orthorhombic CaCsI3 [Pnma] / r2SCAN+rVV10 / Cs-projected mean phonon frequency 47 cm^-1 / Ca-projected mean phonon frequency 163 cm^-1 / I-projected mean phonon frequency 62 cm^-1
ZnAl2Se3S [P1] / r2SCAN / minimum aluminum–sulfur bond distance d_min 2.27 Å / minimum zinc–sulfur bond distance d_min 2.36 Å / minimum aluminum–selenium bond distance d_min 2.39 Å
Sr4OBr6 [P63mc] / r2SCAN / ordinary refractive index 1.817 / refractive index for light polarized along the c axis 1.825
BaMgCoF6 [C2/c] / r2SCAN+U and HSE06 / vibrational frequency with the highest IR intensity 375 cm^-1 / highest infrared intensity among the vibrational modes 394 km/mol / total IR intensity 2085 km/mol / highest LO frequency of the IR-active modes 529 cm^-1
GaN4TaZn2 [Pmn2_1] / r2SCAN (remark: without LO-TO splitting) / highest-frequency Γ mode without LO–TO splitting 821 cm^-1
Bi3InS6 [R3m] / r2SCAN and r2SCAN+rVV10 / highest LO frequency of the IR-active modes 279 cm^-1
Nb2NiRuSn2 [I-42d], temp. 600 K / r2SCAN / κ_ph 6.5 W m⁻¹ K⁻¹ / phonon thermal conductivity of the isotopically pure crystal 6.5 W m⁻¹ K⁻¹ / lattice thermal conductivity at a grain size of 100 nm 4.5 W m⁻¹ K⁻¹ / phonon thermal diffusivity 3.0 mm²/s / isochoric volumetric heat capacity 2.18 MJ/(m³ K) / specific-heat-weighted anharmonic phonon linewidth in percent of frequency 1.3
In3Se2 [R-3m] / r2SCAN / resistivity at 300 K with current parallel to a 42 uOhm cm / ρ (I ∥ c) at 300 K 45 uOhm cm
B1 NdSb, valence-band holes / HSE06 / Seebeck coefficient α for a doping density of 1e+18/cm³ at 600 K -7 μV/K / Seebeck coefficient α for a doping density of 1e+19/cm³ at 600 K -6 μV/K / Seebeck coefficient α for a doping density of 1e+20/cm³ at 600 K -5 μV/K / Seebeck coefficient α for a doping density of 1e+21/cm³ at 600 K 14 μV/K
Ag2HgS2Se2Si [C2], electron carriers / HSE06 + SOC / peak τ-scaled power factor σS²/τ at 600 K under the constraint abs(S) ≥ 100 μV K⁻¹ 4.7 ×10¹⁰ W/(m K² s) / peak τ-scaled power factor σS²/τ at 900 K under the constraint abs(S) ≥ 100 μV K⁻¹ 10 ×10¹⁰ W/(m K² s)
Ca2Ge7O16 [P-4b2], temp. 600 K / r2SCAN / phonon thermal conductivity in the a direction inside one 100 nm grain 1.2 W m⁻¹ K⁻¹ / intragranular κ_lat along the b axis (grain size 100 nm) 1.2 W m⁻¹ K⁻¹ / lattice thermal conductivity along the c axis within a single 100 nm grain 2.3 W m⁻¹ K⁻¹
AgCdCuGeSe4 [I-4] / HSE06 + SOC / S_undoped(600 K) -472 μV/K / S_undoped(900 K) -303 μV/K
AsBa2BiSn [P2_1/m] / r2SCAN+rVV10 / average phonon frequency ⟨ω⟩ 91 cm^-1 / θ_D (from mean phonon frequency) 175 K / maximum phonon gap width Δω_max 58 cm^-1 / E_ZPE 16.9 meV per atom / gravimetric heat capacity at constant volume (298 K) 0.180 J/g·K
BaPt2P3 [P21/c], at 300 K / r2SCAN / median heat-carrier MFP 17 nm / median v_g (heat carriers) 1.8 km s⁻¹ / median relaxation time τ of the heat carriers 10 ps
Li2Nd2Si3 [Cmcm] / r2SCAN / λ 0.17 / share of the total EPC constant due to the three lowest-frequency phonon branches 11 % / T_c (superconducting, no 4f moments) 0.00 K / anisotropic superconducting T_c neglecting 4f magnetic moments 0.00 K / phonon-enhanced Sommerfeld coefficient 2.5 mJ/(K² mol of formula units) / density of states at the Fermi level for both spins 0.13 per eV per atom
BaF4OTi [Pbcm], valence-band holes / HSE06 + SOC / maximum PF/τ at 300 K 15 ×10¹⁰ W/(m K² s) / maximum PF/τ at 600 K 22 ×10¹⁰ W/(m K² s) / maximum PF/τ at 900 K 26 ×10¹⁰ W/(m K² s)